Zr₄Hf₄SiGe₃ in I4mm, tetragonal
functional: r2SCAN+SOC
density of states within about 0.4 eV of the Fermi level: 0.649 states/eV per atom

MgY2Cu in P4/mmm
functional: LDA
theoretical band gap: 0.0 eV

MgCd₇S₈ in P3m1, trigonal
functional: r2SCAN
remark: without LO-TO splitting
highest zone-center phonon frequency: 334 cm⁻¹

Ir₃Mg in Cmmm, orthorhombic, using the Ir₃Zn cell parameters
functional: vdW-DF-cx
theoretical band gap: 0.0 eV

Cd2WMoN4 in P-6m2
functional: r2SCAN
density of states within about 0.2 eV of the Fermi level: 0.104 states/eV per atom

LiIrTe₂ in P3̄m1, trigonal
functional: PET-OMAD-S (machine-learned potential)
volume: 21 Å³ per atom

In₂Sb₂Te₃Se₃ in Pm, monoclinic
functional: rVV10
volume: 31 Å³ per atom

silicon diselenide in Ibam, orthorhombic
functional: rVV10
remark: doubtful: it relaxed to a cell whose proportions differ from the given one's by over 8%
theoretical band gap: 1.2 eV
expt.: SiSe2 (phase not stated): band gap = 2.4 eV

Rb₂AuF₅ in P4/mmm, tetragonal, using the Rb₂CuF₅ cell parameters
functional: HSE06
theoretical band gap: 0.0 eV

Lu₂FeZnO₆ in R3̄, rhombohedral
functional: MACE-MPA-0 (machine-learned potential)
lowest optical phonon at the zone centre (negative if imaginary): 116.7 cm⁻¹

Sc₆InGa₂S₃ in C2/m, monoclinic
functional: PBEsol
remark: without LO-TO splitting
highest zone-center phonon frequency: 377 cm⁻¹

Fr₂KBiH₂F₄ in I4/mmm, tetragonal
functional: r2SCAN
density: 5.707 g/cm³
mean distance to the nearest neighbour: 2.506 Å
lattice constant a: 6.849 Å
lattice constant c: 9.578 Å
mean distance from the K site to its 6 nearest neighbours: 2.576 Å

TaNbGe in I4mm, tetragonal
functional: r2SCAN
density of states within about 0.2 eV of the Fermi level: 0.466 states/eV per atom
mean Fermi velocity: 5.079 10⁵ m/s
Drude plasma energy (mean over directions): 4.679 eV
Drude plasma energy (in the basal plane): 4.209 eV
Drude plasma energy (along c): 5.498 eV
resistivity times mean free path, ρλ (mean over directions): 13.61 10⁻¹⁶ Ω m²

ZrTaSe₂Te₂ in P3m1, trigonal, using the ZrPtSe₂Te₂ cell parameters
functional: LAK
theoretical band gap: 0.0 eV

Al₃As₂P in Imm2, orthorhombic
functional: PBEsol
bulk modulus: 77 GPa

Ta₃NbW₂ in P4/mmm, tetragonal
functional: MS-PBEl
formation energy: -0.1 eV per atom

SnSi7C8 in R3m
functional: LC-ωPBE+SOC
theoretical smallest direct gap: 8.205 eV

TiFeCoSi in F4̄3m, cubic, ε_biax = +1.5% in the (001) plane, all other strains zero
functional: vdW-DF
density of states within about 0.2 eV of the Fermi level: 0.499 states/eV per atom
mean Fermi velocity: 2.184 10⁵ m/s
spin polarisation near the Fermi level: 99.19 %
largest spin moment on one atom: 0.615 μB

ScInW₂N₆ in Pm, monoclinic, -3% biaxial strain parallel to (100)
functional: HSE06
theoretical band gap: 2.4 eV

Al3NAs2 in I-4m2, -0.75% uniaxial strain along [110]
functional: PBEsol
volume: 18 Å³ per atom

AgBa2TlI6 in R3, on the lattice of KBa2TlI6
functional: r2SCAN
mean distance to the nearest neighbour: 3.265 Å
mean distance from the Ag site to its 6 nearest neighbours: 3.354 Å

CaAuB in P-6m2, on the lattice of CaIrB
functional: rVV10
density of states within about 0.2 eV of the Fermi level: 0.604 states/eV per atom

WVS3Te in P3m1
functional: HSE06+D3(BJ)
net magnetic moment: 0.2 μB per atom

MgNb₂Ru₃ in P4/mmm, tetragonal
functional: PBEsol
bulk modulus: 183 GPa

YTi₂Co₂ in Fmmm, orthorhombic
functional: HSE06
density of states within about 0.4 eV of the Fermi level: 0.628 states/eV per atom

Cs₂MgSiTe₄ in I4̄2m, tetragonal
functional: PBEsol
volume: 36 Å³ per atom

AuAgCuZn in F4̄3m, cubic
functional: PET-OMat-S (machine-learned potential)
shear modulus (Hill average): 17.10 GPa
Young's modulus (Hill average): 48.83 GPa
elastic constant C11: 113.3 GPa
elastic constant C12: 111.9 GPa
elastic constant C44: 53.53 GPa
Poisson's ratio (Hill average): 0.428

Ag₂CdSnS₄ in Pm, monoclinic, +4.5% uniaxial deformation along [100], cell otherwise fixed
functional: r2SCAN
energy relative to the unstrained cell: 12.26 meV/atom
uniaxial stress, positive in tension: 3.409 GPa

Pd₂InF₈ in C2/m, monoclinic
functional: HSE06
elastic Debye temperature: 274.9 K

ST12 germanium, +3% biaxial strain parallel to (001)
functional: HSE06
strain normal to the (001) plane: -1.698 %

BaCaPCl in R3m
functional: r2SCAN
volume: 30 Å³ per atom

Fe₂Ta₂TeSe₅ in Pm, monoclinic
functional: r2SCAN
remark: not the ground state; doubtful: it includes the strain energy of another functional's geometry
energy of mixing from FeTaTe3 and FeTaSe3 in the P21/m structure: -0.292 meV/atom